Calculated properties

According to PET-OMat-S (machine-learned potential), Sc3Rh2PdGa3 (P-62m, hexagonal) has a bulk modulus of 110 GPa.